Calculations on an extra C atom in amorphous W4N (in one cell, at the most stable site, with nearby atoms W 2.09, W 2.17, W 2.18, W 2.28, W 2.33, W 2.37, W 2.43 Å away, without zero-point energy) with RPBE on rescaled r2SCAN geometries (remark: not checked against measurements; a cell of the glass isn't fully settled; a learned potential made the glass) yield a solution energy at the most stable site per atom, relative to diamond of -0.64 eV.
With DD-RSH-CAM, we obtain for Bi on the S site (Bi_S) in stibnite Sb2S3 (space group Pnma, orthorhombic) (Wyckoff position 4c, coordinated by 3 Sb at an average distance of 2.75 Å) (remark: a charge may not be stable; a further charge may be stable; this method missed its lab check) a highest thermodynamically stable charge state of 7 e.
Calculations on the gas-phase ion-pair formation e⁻ + GeH3(hmds) → GeH3⁻ + hmds⁺ (rearranged) + e⁻ (hmds: bis(trimethylsilyl)amido) with ωB97M-V//ωB97X-D3(BJ) (remark: not checked against measurements) yield a 0 K thermochemical limit for the reaction of 7.71 eV.
Calculations on the gas-phase ligand exchange Hf(N(CH3)2)3Cp + SiH2Cl2 → Hf(N(CH3)2)2CpCl + SiH2ClN(CH3)2 with PBE0-D3(BJ)//ωB97X-D3(BJ) (remark: not checked against measurements) yield an enthalpy of the singlet transition state relative to the separated reactants at 298 K of -1.6 kJ/mol.
With transition-state theory with Eckart tunneling on r2SCAN-D4//ωB97X-D3(BJ), we obtain for the gas-phase addition reaction of WOF4 with BCl3 giving W(BCl2O)ClF4 (remark: not checked against measurements; may be far slower at low pressure) a log10 of the high-pressure-limit rate constant (cm³ molecule⁻¹ s⁻¹) at 100 °C of -21.4, a log10 of the high-pressure-limit rate constant (cm³ molecule⁻¹ s⁻¹) at 200 °C of -20.0, a log10 of the high-pressure-limit rate constant (cm³ molecule⁻¹ s⁻¹) at 300 °C of -19.0 and a log10 of the high-pressure-limit rate constant (cm³ molecule⁻¹ s⁻¹) at 400 °C of -18.3.
Calculations on solute Rh atoms in ZrC (space group Fm-3m, cubic) (chemical-potential range limited by precipitation of the pure elements or by vacancies forming spontaneously, without other compounds as competing phases) with RPBE on r2SCAN geometries (remark: the same calculation in r2SCAN missed its lab check; this route is in doubt) yield an equilibrium activation energy for diffusion by the Zr vacancy mechanism, relative to its most stable site (Zr-rich limit) of 9.73 eV and an activation energy for Zr-vacancy-mediated diffusion at equilibrium under C-rich conditions, referenced to the most stable site of 8.83 eV.
With LAK on r2SCAN geometries, we obtain for an O atom (bonded to 2 In and 1 Ga; 3.32 Å from the defect) at an O vacancy with one H 2.3 Å away (charge -1; as H on metal; the missing O was bonded to 1 In, 2 Ga and 1 Zn; the metals nearest to the vacant site are Ga at 1.6 Å, In at 1.7 Å, Ga at 2.5 Å, Zn at 2.6 Å and In at 3.7 Å) in a-In–Ga–Zn–O with cation ratio In:Ga:Zn = 1:2:1 (remark: such values missed their lab check; a learned potential made the glass; metals trap two of the electrons, and in HSE06 such forms are almost never as stable as charge +1) a ¹⁷O quadrupolar coupling constant C_Q of 3.90 MHz.
Calculations on an O atom (bonded to 2 In and 2 Ga; 2.59 Å from the defect) at an O vacancy (charge +2; the missing O was bonded to 1 In and 2 Ga; nearest metals Ga at 2.2 Å, Ga at 2.3 Å, In at 2.5 Å, Ga at 2.8 Å and Ga at 3.6 Å) in non-crystalline In-Ga oxide of metal composition In:Ga = 1:1 with r2SCAN meta-GGA (remark: not checked against measurements; a learned potential made the glass; without the cell's charged background, about 0.2 eV higher per unit of positive charge; with the core hole its sign may differ) yield an initial-state O 1s core-level binding energy shift relative to the O average in the defect-free film of 1.29 eV and an initial-state O 1s core-level shift (CLS) from the same atom's binding energy in the pristine structure of 0.61 eV.
Calculations on a Zn atom (bonded to 4 O at 1.86 to 2.05 Å) in amorphous In-Ga-Zn oxide (In:Ga:Zn = 2:1:3) (defect-free, quenched sample 4) with HSE06 on r2SCAN geometries (remark: such values missed their lab check; a learned potential made the glass) yield a C_Q (e²qQ/h) of ⁶⁷Zn of 26.7 MHz.
With r2SCAN-D4//ωB97X-D3(BJ), we obtain for the gas-phase reaction HfCp2Cl2 + Si(NH2)4 → Hf(NH2)Cp2Cl + SiCl(NH2)3 (second reactant: a molecular model of an amino group; surface modeled: silicon nitride) (remark: not checked against measurements) a ΔHr(T = 298 K) of 50.6 kJ/mol.
Calculations on a •N≡Ga3 dangling bond with an added F, near the interface of HfO2 on GaN(0001) (1.2 Å inside GaN from interface 2, HfO2/GaN on the (000-1) N face) with r2SCAN meta-GGA (remark: one site in one model; the site was built around H, so may be tight; a lower structure may be missing; the passivant doesn't stay bonded at the defect; the defect moves or rebonds away from this site; its depth differs with its charge; not checked against measurements) yield a binding energy (positive if bound) relative to interstitial F 5.1 Å into the GaN, Fermi level at mid-gap of GaN of 2.43 eV and a binding energy of F (positive for bound) referenced to the F interstitial 5.1 Å deep in GaN, EF at the conduction-band minimum of GaN of 2.43 eV.
Calculations on Mo migration by the vacancy mechanism in Ni2Al3 (space group P-3m1) (on Ni's site, paired with a vacancy of Ni) with optB86b-vdW on r2SCAN geometries (remark: not checked against measurements; an upper bound; activation energies built on it missed their lab check) yield a migration barrier within the (001) plane of 2.33 eV, an upper bound on the 3D migration barrier of 3.02 eV and a highest saddle-point energy for solute jumps, relative to the most stable solute–vacancy pair of 1.96 eV.
Calculations on Pb on the Ga site (Pb_Ga) in zinc blende GaP with DD-RSH-CAM (remark: a charge may not be stable; this method missed its lab check on levels) yield a ZPL (h⁺ capture at q = 0) of 1.77 eV, a Franck–Condon shift for hole capture at charge 0 of 0.23 eV, an average phonon energy ⟨ħω⟩ for hole trapping at a defect of charge 0 of 38 meV, a lower bound on the Huang–Rhys factor S for hole capture in charge state 0 of 6.0, a ΔEb (classical, nonradiative hole capture, q = 0) of 2.61 eV and a luminescence band maximum for radiative capture of a hole by the defect with charge 0 of 1.54 eV.
With RPBE ΔSCF on r2SCAN+rVV10 geometries, we obtain for a C atom (in C4F4; bonded to 2 F and C, and to Al of the surface) of reacted hexafluorobutadiene (split into 2 × F (on Al) and C4F4 (on Al)) on adsorbate-free Al(111) (adsorbate coverage of 0.91 per nm²) (remark: its lab check passed, but had no case like this; other products may be lower) a C 1s core-level binding energy (CLBE, Fermi-level reference, aligned to one measured peak) of 287.09 eV.
Calculations on Al on Hf's site next to Si on Hf's site in monoclinic HfO2 (space group P21/c) (charge 0, spin 1/2, about C1 symmetry, nucleus: Hf with 7 O at 2.03 to 2.32 Å, 2.14 Å from the atom with the most spin) with r2SCAN on HSE06 geometries (remark: a lower, rearranged state exists) yield an atomic spin population (Voronoi partitioning) of -0.005 electrons.
With HSE06 hybrid DFT, we obtain for a complex of Ti on the Zr site and Sc on the Zr site (Ti_Zr–Sc_Zr) in monoclinic ZrO2 (charge 0, spin 1/2, about C1 symmetry, nucleus: Zr with 7 O at 2.04 to 2.26 Å, 2.18 Å from the atom with the most spin) (remark: a lower, rearranged state exists; the isotropic part lacks core polarization) a ⁹¹Zr anisotropic hyperfine coupling constant b (A∥ = a + 2b) of 0.45 MHz.